Simulation summary

RPBE on rescaled r²SCAN geometries predicts that a self-supporting film (orientation (010), thickness 0.97 nm) of HfSi2 (space group Cmcm) (6-atomic-layer slab, both surfaces Si-terminated, unrelaxed spacing of 2.10 Å to the subsurface Hf layer, T = 300 K, transport along [100]) (remark: not checked against measurements) has a G_ball/W (ΔEF = -0.2 eV) of 11.3 G₀/nm, a G_ball/W (ΔEF = -0.1 eV) of 11.5 G₀/nm, a G_ball/W (ΔEF = +0.1 eV) of 10.5 G₀/nm and a G_ball/W (ΔEF = +0.2 eV) of 9.50 G₀/nm.
RPBE on rescaled r²SCAN geometries gives a free-standing 1.09 nm thick (110) film of Ru2Al3 (space group I4/mmm) (5 atomic layers, 300 K, current along [1-10]) (remark: not checked against measurements) a G_ball/W (ΔEF = -0.2 eV) of 7.12 G₀/nm, a G_ball/W (ΔEF = -0.1 eV) of 5.98 G₀/nm, a G_ball/W (ΔEF = +0.1 eV) of 5.66 G₀/nm and a G_ball/W (ΔEF = +0.2 eV) of 4.99 G₀/nm.
PBEsol on rescaled r²SCAN geometries gives a self-supporting film (orientation (010), thickness 1.73 nm) of ZrSi2 (space group Cmcm) (11-atomic-layer slab, both surfaces Si-terminated, unrelaxed spacing of 2.14 Å to the subsurface Zr layer, T = 300 K, transport along [100]) (remark: not checked against measurements) a G_ball/W (ΔEF = -0.2 eV) of 13.0 G₀/nm, a G_ball/W (ΔEF = -0.1 eV) of 12.4 G₀/nm, a G_ball/W (ΔEF = +0.1 eV) of 11.3 G₀/nm and a G_ball/W (ΔEF = +0.2 eV) of 11.4 G₀/nm.
RPBE on rescaled PBEsol geometries gives a self-supporting film (orientation (111), thickness 1.13 nm) of Pt (space group Fm-3m) (thickness: 5 atomic layers, top-side adsorbate: ordered H at 7.5 atoms/nm², temperature: 300 K, transport direction: [10-1]) (remark: not checked against measurements) a G_ball/W (ΔEF = -0.2 eV) of 23.4 G₀/nm, a G_ball/W (ΔEF = -0.1 eV) of 25.5 G₀/nm, a G_ball/W (ΔEF = +0.1 eV) of 18.5 G₀/nm and a G_ball/W (ΔEF = +0.2 eV) of 16.5 G₀/nm.
r2SCAN meta-GGA predicts that a self-supporting film (orientation (112), thickness 0.66 nm) of NbP (space group I4_1md) ([11-1] transport at 300 K, asymmetrically terminated film of 6 atomic planes, Nb-terminated top side decorated with ordered F adatoms at an areal density of 3.4 nm⁻²) (remark: not checked against measurements; magnetic here, unlike the bulk, perhaps spuriously; functionals differ widely on its moments; another spin state competes) has a ballistic-limit G/W of 1.60 G₀/nm, a Sharvin conductance per unit cross section GSh/A of 0.188 ×10¹⁵ S/m², an area-normalized ballistic conductance relative to bulk of 5.32, a conductivity ratio σ/σ_bulk assuming equal, constant relaxation times of 2.37, a majority-spin fraction of the ballistic conductance of 60 % and a fraction of the adsorbate-free film's ballistic conductance along the same lattice direction of 1.24.
r2SCAN meta-GGA gives a free-standing 5.38 nm thick (001) film of Al3Zr (space group I4/mmm) (D023 structure, 37 atomic layers, both faces Al-terminated and cut 2.14 Å above the next Al/Zr layer, 300 K, current along [010]) (remark: not checked against measurements) a ballistic-limit G/W of 30.1 G₀/nm, a Sharvin conductance per unit cross section GSh/A of 0.433 ×10¹⁵ S/m², an area-normalized ballistic conductance relative to bulk of 0.996 and a conductivity ratio σ/σ_bulk assuming equal, constant relaxation times of 0.935.
RPBE on rescaled r²SCAN geometries predicts that a self-supporting film (orientation (0001), thickness 0.23 nm) of Ti (space group P6_3/mmc) (1-atomic-layer slab, [1-100] transport direction, 300 K) (remark: not checked against measurements) has a ballistic-limit G/W of 5.16 G₀/nm, a Sharvin conductance per unit cross section GSh/A of 1.71 ×10¹⁵ S/m², an area-normalized ballistic conductance relative to bulk of 2.84, a conductivity ratio σ/σ_bulk assuming equal, constant relaxation times of 4.07 and a majority-spin fraction of the ballistic conductance of 78 %.
RPBE on rescaled r²SCAN geometries gives a self-supporting film (orientation (100), thickness 0.22 nm) of TaN (space group Fm-3m) (1-atomic-layer slab, [001] transport direction, 300 K) (remark: not checked against measurements) a ballistic-limit G/W of 4.62 G₀/nm, a Sharvin conductance per unit cross section GSh/A of 1.61 ×10¹⁵ S/m², an area-normalized ballistic conductance relative to bulk of 1.11, a conductivity ratio σ/σ_bulk assuming equal, constant relaxation times of 0.757 and a majority-spin fraction of the ballistic conductance of 53 %.
r2SCAN meta-GGA predicts that a self-supporting film (orientation (100), thickness 0.69 nm) of NbAs (space group I4_1md) (thickness: 4 atomic layers, top-side adsorbate: ordered O at 2.4 atoms/nm², temperature: 300 K, transport direction: [010]) (remark: not checked against measurements; a slightly lower magnetic state may exist) has a ballistic-limit G/W of 2.27 G₀/nm, a Sharvin conductance per unit cross section GSh/A of 0.254 ×10¹⁵ S/m², an area-normalized ballistic conductance relative to bulk of 5.04 and a conductivity ratio σ/σ_bulk assuming equal, constant relaxation times of 1.97.
r2SCAN meta-GGA predicts that a self-supporting film (orientation (100), thickness 0.73 nm) of PtAl (space group P2_13) (6 atomic layers, Al/Pt termination on both surfaces, each cut 0.92 Å above the next Al/Pt layer, ordered F adlayer on the top surface at 4.2 atoms/nm², T = 300 K, transport along the lower-conductance in-plane <100> direction) (remark: not checked against measurements) has a G_ball/W (ΔEF = -0.2 eV) of 3.18 G₀/nm, a G_ball/W (ΔEF = -0.1 eV) of 3.19 G₀/nm, a G_ball/W (ΔEF = +0.1 eV) of 3.73 G₀/nm and a G_ball/W (ΔEF = +0.2 eV) of 4.51 G₀/nm.
r2SCAN meta-GGA predicts that a self-supporting film (orientation (111), thickness 5 nm) of Au (space group Fm-3m) (21-layer slab at 300 K, current in the [10-1] direction) (remark: not checked against measurements) has a ballistic-limit G/W of 57.4 G₀/nm, a Sharvin conductance per unit cross section GSh/A of 0.889 ×10¹⁵ S/m², an area-normalized ballistic conductance relative to bulk of 0.985 and a conductivity ratio σ/σ_bulk assuming equal, constant relaxation times of 0.945.
PBEsol on rescaled r²SCAN geometries predicts that a self-supporting film (orientation (100), thickness 0.92 nm) of Mo3Si (space group Pm-3n) (transport at 300 K along the in-plane <100> axis of higher resistivity, slab of 7 atomic layers ending in Mo/Si planes on both sides) (remark: not checked against measurements) has a ballistic-limit G/W of 8.51 G₀/nm, a Sharvin conductance per unit cross section GSh/A of 0.723 ×10¹⁵ S/m², an area-normalized ballistic conductance relative to bulk of 0.892 and a conductivity ratio σ/σ_bulk assuming equal, constant relaxation times of 0.578.
PBEsol on rescaled r²SCAN geometries predicts that a self-supporting film (orientation (110), thickness 2.94 nm) of MoSi2 (space group I4/mmm) (thickness: 13 atomic layers, top-side adsorbate: ordered O at 5.6 atoms/nm², temperature: 300 K, transport direction: [1-1-1]) (remark: not checked against measurements) has a ballistic-limit G/W of 8.38 G₀/nm, a Sharvin conductance per unit cross section GSh/A of 0.221 ×10¹⁵ S/m², an area-normalized ballistic conductance relative to bulk of 1.42, a conductivity ratio σ/σ_bulk assuming equal, constant relaxation times of 0.975 and a fraction of the adsorbate-free film's ballistic conductance along the same lattice direction of 0.927.
PBEsol on rescaled r²SCAN geometries gives a free-standing 1.9 nm thick (0001) film of VSi2 (space group P6222) (9 atomic layers, 300 K, current along [10-10]) (remark: not checked against measurements) a ballistic-limit G/W of 8.98 G₀/nm, a Sharvin conductance per unit cross section GSh/A of 0.367 ×10¹⁵ S/m², an area-normalized ballistic conductance relative to bulk of 0.865, a conductivity ratio σ/σ_bulk assuming equal, constant relaxation times of 0.760 and a majority-spin fraction of the ballistic conductance of 49 %.
RPBE on rescaled r²SCAN geometries predicts that a self-supporting film (orientation (100), thickness 1.1 nm) of CuAl2 (space group I4/mcm) (11-layer slab, Al-terminated on both sides, outermost Al–Al interlayer spacing 1.09 Å before relaxation, ordered N adlayer on the top surface at 3.5 atoms/nm², transport along [001] at 300 K) (remark: not checked against measurements; partly reconstructed from the ideal cut) has a ballistic-limit G/W of 9.32 G₀/nm, a Sharvin conductance per unit cross section GSh/A of 0.644 ×10¹⁵ S/m², an area-normalized ballistic conductance relative to bulk of 0.570, a conductivity ratio σ/σ_bulk assuming equal, constant relaxation times of 0.300 and a fraction of the adsorbate-free film's ballistic conductance along the same lattice direction of 0.644.
PBEsol + non-self-consistent spin-orbit coupling on rescaled r²SCAN geometries predicts that a self-supporting film (orientation (10-10), thickness 0.78 nm) of TaSi2 (space group P6_222) (atomic layers: 11, termination: Si on both faces, as-cut spacing to next Si layer: 0.66 Å, temperature: 300 K, transport direction: [1-210]) (remark: not checked against measurements) has a G_ball/W (ΔEF = -0.2 eV) of 3.69 G₀/nm, a G_ball/W (ΔEF = -0.1 eV) of 2.84 G₀/nm, a G_ball/W (ΔEF = +0.1 eV) of 2.66 G₀/nm and a G_ball/W (ΔEF = +0.2 eV) of 2.37 G₀/nm.
r2SCAN meta-GGA predicts that a self-supporting film (orientation (01-12), thickness 1.48 nm) of Pt2Al3 (space group P-3m1) (21-layer slab at 300 K, current in the [2-1-10] direction) (remark: not checked against measurements) has a ballistic-limit G/W of 9.67 G₀/nm, a Sharvin conductance per unit cross section GSh/A of 0.506 ×10¹⁵ S/m², an area-normalized ballistic conductance relative to bulk of 1.05 and a conductivity ratio σ/σ_bulk assuming equal, constant relaxation times of 0.742.
PBEsol + non-self-consistent spin-orbit coupling on rescaled r²SCAN geometries predicts that a self-supporting film (orientation (110), thickness 2.29 nm) of OsSi (space group Pm-3m) (11-layer slab at 300 K, current in the [001] direction) (remark: not checked against measurements) has a G_ball/W (ΔEF = -0.2 eV) of 18.4 G₀/nm, a G_ball/W (ΔEF = -0.1 eV) of 17.4 G₀/nm, a G_ball/W (ΔEF = +0.1 eV) of 13.3 G₀/nm and a G_ball/W (ΔEF = +0.2 eV) of 13.1 G₀/nm.
RPBE on rescaled r²SCAN geometries gives a self-supporting film (orientation (111), thickness 1.24 nm) of TiSi2 (space group Fddd) (axes labelled so that a is shortest and c longest, 20-layer slab, both surfaces Si-terminated, cut plane 0.28 Å above the next Si layer, 4.4 N atoms/nm² in an ordered overlayer on the upper surface, T = 300 K, transport along [1-10]) (remark: not checked against measurements) a G_ball/W (ΔEF = -0.2 eV) of 7.01 G₀/nm, a G_ball/W (ΔEF = -0.1 eV) of 6.77 G₀/nm, a G_ball/W (ΔEF = +0.1 eV) of 6.08 G₀/nm and a G_ball/W (ΔEF = +0.2 eV) of 5.91 G₀/nm.
RPBE on rescaled r²SCAN geometries predicts that a free-standing 2.88 nm thick (001) film of Al3Hf (space group I4/mmm) (D022 structure, 13 atomic layers, both faces Al-terminated, 300 K, current along [010]) (remark: not checked against measurements) has a G_ball/W (ΔEF = -0.2 eV) of 16.0 G₀/nm, a G_ball/W (ΔEF = -0.1 eV) of 16.3 G₀/nm, a G_ball/W (ΔEF = +0.1 eV) of 15.9 G₀/nm and a G_ball/W (ΔEF = +0.2 eV) of 15.9 G₀/nm.
RPBE on rescaled r²SCAN geometries gives a self-supporting film (orientation (111), thickness 1.24 nm) of NiSi2 (space group Fm-3m) (12 atomic planes, both sides ending in Si 0.78 Å above the adjacent Ni plane as cut, ordered N overlayer adsorbed on the upper side at 8 atoms nm⁻², current in the [10-1] direction at 300 K) (remark: not checked against measurements) a G_ball/W (ΔEF = -0.2 eV) of 6.05 G₀/nm, a G_ball/W (ΔEF = -0.1 eV) of 5.88 G₀/nm, a G_ball/W (ΔEF = +0.1 eV) of 6.70 G₀/nm and a G_ball/W (ΔEF = +0.2 eV) of 7.47 G₀/nm.
PBEsol on rescaled r²SCAN geometries predicts that a free-standing 2.87 nm thick (100) film of ScAl (space group Pm-3m) (17 atomic layers, both faces Al-terminated, 300 K, current along [010]) (remark: not checked against measurements) has a ballistic-limit G/W of 13.3 G₀/nm, a Sharvin conductance per unit cross section GSh/A of 0.363 ×10¹⁵ S/m², an area-normalized ballistic conductance relative to bulk of 0.975 and a conductivity ratio σ/σ_bulk assuming equal, constant relaxation times of 0.930.
PBEsol + non-self-consistent spin-orbit coupling on rescaled r²SCAN geometries gives a free-standing 4.94 nm thick (110) film of W (space group Im-3m) (22 atomic layers, 300 K, current along [1-1-1]) (remark: not checked against measurements) a G_ball/W (ΔEF = -0.2 eV) of 53.1 G₀/nm, a G_ball/W (ΔEF = -0.1 eV) of 54.4 G₀/nm, a G_ball/W (ΔEF = +0.1 eV) of 60.5 G₀/nm and a G_ball/W (ΔEF = +0.2 eV) of 66.1 G₀/nm.
PBEsol on rescaled r²SCAN geometries predicts that a self-supporting film (orientation (111), thickness 2.97 nm) of TaC (space group Fm-3m) (23 atomic planes, both outermost planes Ta, [1-21] transport at 300 K) (remark: not checked against measurements) has a G_ball/W (ΔEF = -0.2 eV) of 23.0 G₀/nm, a G_ball/W (ΔEF = -0.1 eV) of 22.8 G₀/nm, a G_ball/W (ΔEF = +0.1 eV) of 20.4 G₀/nm and a G_ball/W (ΔEF = +0.2 eV) of 23.6 G₀/nm.
PBEsol on rescaled r²SCAN geometries gives a self-supporting film (orientation (100), thickness 1.06 nm) of TiN (space group Fm-3m) (thickness: 5 atomic layers, top-side adsorbate: ordered F at 5.6 atoms/nm², temperature: 300 K, transport direction: [011]) (remark: not checked against measurements) a ballistic-limit G/W of 15.5 G₀/nm, a Sharvin conductance per unit cross section GSh/A of 1.14 ×10¹⁵ S/m², an area-normalized ballistic conductance relative to bulk of 0.898, a conductivity ratio σ/σ_bulk assuming equal, constant relaxation times of 0.780 and a fraction of the adsorbate-free film's ballistic conductance along the same lattice direction of 0.876.
RPBE on rescaled r²SCAN geometries predicts that a self-supporting film (orientation (10-10), thickness 1.78 nm) of Ta2N (space group P-3m1) (atomic layers: 20, termination: Ta on both faces, as-cut spacing to next Ta layer: 0.89 Å, temperature: 300 K, transport direction: [0001]) (remark: not checked against measurements; functionals differ widely on its moments) has a ballistic-limit G/W of 15.3 G₀/nm, a Sharvin conductance per unit cross section GSh/A of 0.663 ×10¹⁵ S/m², an area-normalized ballistic conductance relative to bulk of 0.742 and a conductivity ratio σ/σ_bulk assuming equal, constant relaxation times of 0.415.
RPBE on rescaled r²SCAN geometries predicts that a free-standing 0.63 nm thick (110) film of PtAl2 (space group Fm-3m) (3 atomic layers, 300 K, current along [1-10]) (remark: not checked against measurements) has a ballistic-limit G/W of 5.90 G₀/nm, a Sharvin conductance per unit cross section GSh/A of 0.721 ×10¹⁵ S/m², an area-normalized ballistic conductance relative to bulk of 0.833 and a conductivity ratio σ/σ_bulk assuming equal, constant relaxation times of 0.603.
RPBE on rescaled r²SCAN geometries gives a free-standing 2.97 nm thick (110) film of OsAl (space group Pm-3m) (14 atomic layers, 300 K, current along [1-10]) (remark: not checked against measurements) a ballistic-limit G/W of 36.1 G₀/nm, a Sharvin conductance per unit cross section GSh/A of 0.933 ×10¹⁵ S/m², an area-normalized ballistic conductance relative to bulk of 0.700 and a conductivity ratio σ/σ_bulk assuming equal, constant relaxation times of 0.539.
r2SCAN meta-GGA gives a self-supporting film (orientation (100), thickness 0.43 nm) of W2N (space group I4_1/amd) (2-layer slab at 300 K, current in the [001] direction) (remark: not checked against measurements) a G_ball/W (ΔEF = -0.2 eV) of 5.49 G₀/nm, a G_ball/W (ΔEF = -0.1 eV) of 5.55 G₀/nm, a G_ball/W (ΔEF = +0.1 eV) of 4.43 G₀/nm and a G_ball/W (ΔEF = +0.2 eV) of 3.21 G₀/nm.
r2SCAN meta-GGA predicts that a self-supporting film (orientation (001), thickness 1.84 nm) of PdSi (space group Pnma) (24-atomic-layer slab, both surfaces Si-terminated, unrelaxed spacing of 0.73 Å to the subsurface Pd layer, T = 300 K, transport along [010]) (remark: not checked against measurements) has a ballistic-limit G/W of 11.2 G₀/nm, a Sharvin conductance per unit cross section GSh/A of 0.473 ×10¹⁵ S/m², an area-normalized ballistic conductance relative to bulk of 0.962 and a conductivity ratio σ/σ_bulk assuming equal, constant relaxation times of 0.785.
r²SCAN on rescaled PBEsol geometries gives a free-standing 2.94 nm thick (100) film of Ni (space group Fm-3m) (17 atomic layers, 300 K, current along [011]) (remark: not checked against measurements) a ballistic-limit G/W of 59.7 G₀/nm, a Sharvin conductance per unit cross section GSh/A of 1.56 ×10¹⁵ S/m², an area-normalized ballistic conductance relative to bulk of 0.922, a conductivity ratio σ/σ_bulk assuming equal, constant relaxation times of 0.875 and a majority-spin fraction of the ballistic conductance of 35 %.
r2SCAN meta-GGA gives a self-supporting film (orientation (001), thickness 0.71 nm) of Os2Al3 (space group I4/mmm) (5-atomic-layer slab, both surfaces Al-terminated, unrelaxed spacing of 1.26 Å to the subsurface Os layer, T = 300 K, transport along [010]) (remark: not checked against measurements) a ballistic-limit G/W of 4.60 G₀/nm, a Sharvin conductance per unit cross section GSh/A of 0.503 ×10¹⁵ S/m², an area-normalized ballistic conductance relative to bulk of 0.942 and a conductivity ratio σ/σ_bulk assuming equal, constant relaxation times of 0.978.